Computed values

compound	space group	case	method	remark	surface energy [J/m2]	experiment
AuAlGa	F-43m	(110) slab, slab thickness = 4.3 Å	WC	doubtful: it includes the strain energy of another functional's geometry	1.05	-
Ag2NiSn	P4/nmm	(100) slab, slab thickness = 6.3 Å	DFT (PBEsol)	-	1.15	-
Mo	Im-3m	(110) surface, 19.9 Å film	DFT (r2SCAN)	-	3.00	Mo (Im-3m): mean surface energy 1.96 J/m² (solid at melting point)
SnGeTe2	P4/mmm	(110) slab, slab thickness = 15.3 Å	PET-MAD-S 1.6 (machine-learned potential)	-	0.20	-